Calculated properties

LDA run on chalcopyrite CuGaSe2 (space group I-42d), (110) surface, 4.0 Å film finished: calculated energy band gap = 1.95 eV; vs measured: bulk CuGaSe2 (chalcopyrite, I-42d): band gap = 1.7 eV (direct)
PET-MAD-S 1.6 (machine-learned potential) run on indium nitride (11-20) surface, d_slab = 10.6 Å finished: specific surface energy = 1.47 J/m²
r²SCAN run on boron phosphide, (110)-oriented slab, approximately 8 Å thick finished: electron affinity = 5.11 eV
MACE-MPA-0+D3(BJ) (machine-learned potential) run on O2PbZn (010) surface (space group P21/m), d_slab = 12.9 Å (remark: doubtful: the cells may differ in a second way, such as a distortion that only some of them made, so their differences needn't come from the stated change) finished: specific surface energy = 0.61 J/m²
GGA-PBEsol run on HfZr2N3 (space group P-6m2) finished: N(E) within ~0.4 eV of E_F = 0.254 states/eV per atom
GGA-PBE run on GePt2Si (space group Pmn21) finished: volume = 16.1 Å^3/atom
GGA-PBE run on GaInO3 (space group R-3), point defect Zn_{Ga}, 1/8 substitution finished: calculated largest gap near E_F = 1.253 eV, calculated energy gap between occupied and unoccupied states = 0.000 eV; vs measured: undoped GaInO3 (β-Ga2O3 type, C2/m): band gap = 3.3 eV (approximate)
PET-MAD-S 1.6 (machine-learned potential) run on AlGaPSb (space group R3m) finished: volume = 24.5 Å^3/atom
GGA-PBE run on rock-salt yttrium antimonide (001) surface (space group Fm-3m), d_slab = 15.3 Å finished: calculated energy band gap = 0.00 eV
LDA run on In5As2Sb3 (space group I-4m2), (100) surface, 6.9 Å film finished: electron affinity = 4.55 eV
HSE06@PBE run on gallium arsenide (110) surface, d_slab = 18.3 Å finished: calculated direct gap E_g,dir = 1.237 eV; vs measured: bulk GaAs (sphalerite, F-43m): band gap = 1.43 eV (at Γ)
GGA-PBEsol run on Hg2Te3Zn (space group C2) finished: lattice constant a = 7.449 angstrom, b lattice parameter = 4.573 angstrom, c-axis length = 10.05 angstrom, volumetric mass density = 8.249 g cm⁻³, average nearest-neighbor distance ⟨d_NN⟩ = 2.687 angstrom, avg. distance from Zn to its 4 NNs = 2.676 angstrom
r²SCAN run on full-Heusler AlFe2Nb (110) surface, d_slab = 10.5 Å (remark: doubtful) finished: electron work function = 4.50 eV
GGA-PBEsol run on ZrSi2-type hafnium digermanide (010) surface, d_slab = 7.4 Å finished: N(E) within ~0.2 eV of E_F = 0.526 states/eV per atom
r2SCANh run on TiSiO4 (space group C2) finished: calculated largest gap near E_F = 5.338 eV, calculated energy gap between occupied and unoccupied states = 5.338 eV
MACE-MPA-0 (machine-learned potential) run on hexagonal Li3Sb (space group P63/mmc), neutral Sb interstitial, 24-atom cell, Sb-rich finished: formation enthalpy = 0.54 eV
revPBE run on scandium nitride, (001)-oriented slab, approximately 11 Å thick, with In on the outermost Sc sites finished: IP = 3.83 eV
GGA-PBE run on Ba2O6SnZr (space group P4/mmm), neutral point defect Zr_{i}, 30-site supercell, all Δμ = 0 relative to the elemental phases (remark: doubtful: it includes the strain energy of another functional's geometry) finished: formation enthalpy = 5.11 eV
HSE06 run on tetragonal scheelite BVO (001) surface, d_slab = 11.8 Å finished: calculated direct gap E_g,dir = 3.491 eV
GGA-PBE run on TaW (010) surface (space group Cmmm), d_slab = 13.9 Å finished: N(E) within ~0.2 eV of E_F = 0.864 states/eV per atom
r²SCAN run on AlAs3Ga2 (11-20) surface (space group P3m1), d_slab = 6.0 Å finished: average nearest-neighbor distance ⟨d_NN⟩ = 2.438 angstrom, film thickness (nucleus to nucleus) = 4.476 angstrom, minimum interatomic distance = 2.422 angstrom
LDA run on GeSi (11-20) surface (space group R-3m), H-terminated 4.0 Å slab finished: calculated energy band gap = 2.04 eV; vs measured: Si0.5Ge0.5 (alloy, amorphous): optical gap = 1.43 eV (film, hydrogenated a-Si,Ge:H, about 50 at.% Ge, magnetron sputtered, Tauc plot)
GGA-PBE run on KBiS2 (space group P4/mmm), (110) surface, 11.8 Å film finished: electron affinity = 4.12 eV
PBE0@PBE run on zinc diphosphide, (001)-oriented slab, approximately 14 Å thick finished: electron affinity = 2.98 eV